We ran PBEsol on r²SCAN geometries on Cd diffusing by the vacancy mechanism in Nb4N3 in #139 (on the Nb sublattice, in a pair with one Nb vacancy) (remark: not checked against measurements; activation energies built on it missed their lab check) and found that its migration energy in the (001) plane is 3.53 eV, its Em (3D), upper bound is 4.04 eV and its highest transition-state energy among the impurity hops, referenced to the ground-state impurity–vacancy complex is 2.12 eV. When Pt migration by the vacancy mechanism in Ti2AlN in P63/mmc (on Al's site, paired with a vacancy of Al) is calculated with PBEsol on r²SCAN geometries (remark: not checked against measurements; activation energies built on it missed their lab check), the migration energy in the (001) plane is 0.84 eV and the highest transition-state energy among the impurity hops, referenced to the ground-state impurity–vacancy complex is 0.79 eV. When Os diffusing by the vacancy mechanism in rhodium aluminide in #221 (on the Rh sublattice, in a pair with one Rh vacancy) is calculated with PBEsol on r²SCAN geometries (remark: not checked against measurements; activation energies built on it missed their lab check), the Em (3D) is 4.60 eV and the highest transition-state energy among the impurity hops, referenced to the ground-state impurity–vacancy complex is 4.60 eV. When Sn_i migration in niobium diboride in #191 is calculated with PBEsol on r²SCAN geometries (remark: not checked against measurements), the migration energy in the (001) plane is 2.33 eV, the Em (3D), upper bound is 4.67 eV, the highest saddle-point energy along the Sn diffusion path relative to bulk Sn is 15.26 eV, the true interstitial energy above the ground-state configuration on a host lattice site is 0.82 eV and the migration barrier for purely interstitial diffusion, without occupying a host lattice site is 3.98 eV. When diffusion of the Ti vacancy along the coincidence interface of C54 TiSi2(001) with Si-terminated 3C-SiC(111) (surface meshes matched 3:7, azimuthal rotation 10.7°, epitaxial strains in SiC of 1.6% and 1%, Miller indices for a < b < c) is calculated with PBEsol (remark: the same calculation in r2SCAN missed its lab check; an idealized interface), the Em along [110] is 3.26 eV, the in-plane migration barrier perpendicular to [110] is 2.36 eV, the migration barrier along the easiest direction, referenced to bulk is -1.49 eV and the migration barrier in the easiest direction minus the bulk's, plus the segregation energy is -3.46 eV. When Ir diffusing by the vacancy mechanism in elemental ruthenium in #194 (on the Ru sublattice, in a pair with one Ru vacancy) is calculated with RPBE on r²SCAN geometries (remark: not checked against measurements), the migration energy in the (001) plane is 2.35 eV, the Em (3D), upper bound is 2.45 eV, the highest transition-state energy among the impurity hops, referenced to the ground-state impurity–vacancy complex is 2.35 eV and the impurity–vacancy binding energy (positive if attractive) is 0.09 eV. We ran r2SCAN on Bi diffusing by the vacancy mechanism in TiAlN2 in #141 (ordered-alloy cell, substitutional defect at N as a complex with a N monovacancy) (remark: not checked against measurements; activation energies built on it missed their lab check) and found that its migration energy in the (001) plane is 3.69 eV, its Em (3D), upper bound is 3.76 eV and its highest transition-state energy among the impurity hops, referenced to the ground-state impurity–vacancy complex is 2.83 eV. We ran r2SCAN on Ti_i migration in tantalum(III) nitride in #189 (remark: not checked against measurements) and found that its Em along [001] is 1.24 eV and its Em (3D) is 1.30 eV. We ran r2SCAN on Mn_i migration in tungsten hemicarbide in #162 (remark: not checked against measurements; a lower path may be missing) and found that its migration energy in the (001) plane is 1.10 eV, its Em (3D), upper bound is 1.40 eV and its highest saddle-point energy along the Mn diffusion path relative to bulk Mn is 5.02 eV. When Zn_i migration in Ti2AlC in #194 is calculated with RPBE on r²SCAN geometries (remark: not checked against measurements), the migration energy in the (001) plane is 0.28 eV, the Em (3D), upper bound is 6.68 eV and the highest saddle-point energy along the Zn diffusion path relative to bulk Zn is 0.88 eV. We ran optB86b-vdW on r²SCAN geometries on Y diffusing by the vacancy mechanism in aluminium in #225 (on the Al sublattice, in a pair with one Al vacancy) (remark: not checked against measurements) and found that its Em (3D) is 0.41 eV, its highest transition-state energy among the impurity hops, referenced to the ground-state impurity–vacancy complex is 0.35 eV and its impurity–vacancy binding energy (positive if attractive) is 0.11 eV. When diffusion of the pair of substitutional S and a vacancy on Co sites in bulk CoSi2 is calculated with PBEsol (remark: the same calculation in r2SCAN missed its lab check; a path might leave an antisite behind), the migration activation energy is 2.34 eV. When Sn_i migration in niobium(III) nitride in #187 is calculated with PBEsol on r²SCAN geometries (remark: not checked against measurements), the migration energy in the (001) plane is 3.14 eV, the Em (3D), upper bound is 3.39 eV, the highest saddle-point energy along the Sn diffusion path relative to bulk Sn is 16.95 eV, the true interstitial energy above the ground-state configuration on a host lattice site is 0.59 eV and the migration barrier for purely interstitial diffusion, without occupying a host lattice site is 2.89 eV. We ran PBEsol on r²SCAN geometries on Rh_i migration in tantalum heminitride in #162 (remark: not checked against measurements; a lower, disordered structure isn't counted) and found that its migration energy in the (001) plane is 1.24 eV, its Em (3D) is 2.36 eV and its highest saddle-point energy along the Rh diffusion path relative to bulk Rh is 6.90 eV. We ran RPBE on diffusion of the pair of substitutional Zr and a vacancy on Si sites along the (211) twin boundary in C11b WSi2 (remark: not checked against measurements) and found that its Em along [1-20] is 3.63 eV, its Em along [21-5] is 3.63 eV and its migration barrier along the easiest direction, referenced to bulk is 1.98 eV. We ran r2SCAN on diffusion of the pair of substitutional Cu and a vacancy on Ni sites along the (011) twin boundary in MnP-type NiSi (remark: not checked against measurements) and found that its Em along [100] is 2.25 eV, its Em along [01-1] is 2.25 eV, its migration barrier along the easiest direction, referenced to bulk is -0.25 eV and its migration barrier in the easiest direction minus the bulk's, plus the segregation energy is -0.75 eV.